Formula	Symmetry	System	Functional	Result	measured
Ca$_{3}$BN$_{3}$	P4/mmm	-	r²SCAN	calculated E$_{g}$ 0.88 eV	-
NbOsBi	F-43m	-	HSE06	formation energy from the elements -0.08 eV per atom	-
RbInSe	Cmcm	-	HSE06	average volume per atom 34.0 Å^3/atom	-
MoW$_{5}$	C2/m	-	PET-OMat-S (machine-learned potential)	formation energy from the elements 0.00 eV per atom	-
PSF$_{3}$	Pmn2$_{1}$	at 1.5 GPa	r2SCAN+D4	average volume per atom 16.3 Å^3/atom	-
Ba$_{5}$Sb$_{2}$OS	P4/mmm	-	PBEsol	formation energy from the elements -1.64 eV per atom	-
LaAg$_{2}$Pt$_{3}$	Cmmm	-	PBEsol	formation energy from the elements -0.51 eV per atom	-
PbZn$_{2}$SeTe$_{2}$	Cm	-	MACE-MPA-0 (machine-learned potential)	average volume per atom 32.5 Å^3/atom	-
Sn$_{2}$O$_{3}$	C2/m	-1% equibiaxial strain in (001)	r2SCAN+D3(BJ)	lowest optical-branch frequency at the BZ center (negative for an imaginary mode) 67.93 1/cm	-
SrTiPt2	Cmmm	-	PBEsol+DMFT	largest long-lived d-shell local moment in the paramagnetic state 0.151 Bohr magnetons; max. d-shell μ$_{inst}$ 1.574 Bohr magnetons; quasiparticle mass renormalisation 1.107	-
Ga3AlN4	Amm2	-1.5% uniaxial strain along [001]	r²SCAN	calculated E$_{g}$ 2.69 eV	Al0.25Ga0.75N (alloy, amorphous): optical gap = 4.1 eV (film, from transmission cutoff near 300 nm, UV-visible transmission)
FeAl	Cmcm	-	r²SCAN	ρ 5.287 g cm⁻³; mean nearest-neighbour (NN) spacing 2.430 Å; length of lattice vector a 2.636 Å; unit cell dimension b 9.310 Å; c 4.240 Å; mean bond length between the Al site and its 2 nearest neighbours 2.496 Å	FeAl (Pm-3m): density = 5.56 g/cm³